Computed values

Compound	Space group	Functional	Bulk modulus [GPa]
YScInN3	I4mm	DFT (PBEsol)	178
Mn₂FeSn	Ama2, No. 40	MACE-MPA-0 (machine-learned potential)	82
NbVC	P3m1	PET-OMat-S (machine-learned potential)	207
ordered In₀.₅Ga₁.₅BP₃	C2, No. 5	DFT (PBEsol)	101
YSc₄Al₂N₇	Cm, No. 8	SevenNet-0 (machine-learned potential)	193
Ti3W3Ir2	Pmm2	MACE-MPA-0 (machine-learned potential)	280
ordered Cd₀.₅Mg₀.₅Al₁.₅Ga₀.₅O₄	R3m, No. 160	SevenNet-0 (machine-learned potential)	171
Zr₂VN₃	P3̄m1, No. 164	MACE-MPA-0 (machine-learned potential)	246